Computed values

[HISS] interstitial hydrogen near the Al2O3/Ge(001) heterointerface, 3.9 Å into Ge from interface 1, upper Ge(001)/Al2O3 interface, 2 Ge bonds at q = +1, 1 Ge bonds at q = -1 (remark: one site in one model; a metastable level in HSE06; the same calculation in HSE06 missed its lab check): E(+1/0) − EV, with EV of Ge = 0.60 eV, E(0/-1) − EV, with EV of Ge = 0.59 eV
[r²SCAN] single Ge vacancy in the near-interface region of GeO2 on (001)-oriented Ge, mixed Ge/O coordination (1 Ge, 3 O), 0.1 Å inside a-GeO2 from interface 2 (remark: one site in one model; a metastable level in HSE06; the defect moves or rebonds away from this site; the same calculation in HSE06 missed its lab check): E(-1/-2) − EV, with EV of Ge = 0.24 eV